Computed values

Calculations on gallium antimonide in R-3m, #166 (at 2 GPa) with LDA yield a mean density of states in a window of roughly ±0.2 eV centred on EF of 0.492 states/eV per atom and a ⟨vF⟩ of 13.46 10⁵ m/s.
With PET-MAD-S 1.6 (machine-learned potential), we obtain for Ga3Li in Pm-3m, #221 an atomic volume of 16.3 Å³/atom.
With MACE-MPA-0 (machine-learned potential), we obtain for Cu2Co in C2/m, #12 an isotropic shear modulus μ (Hill approximation) of 58.98 GPa and a Young's modulus (Voigt–Reuss–Hill average) of 155.1 GPa.
Calculations on full-Heusler Ru2MnGe with GGA-PBE yield a magnetic moment per atom of 0.76 μB/atom.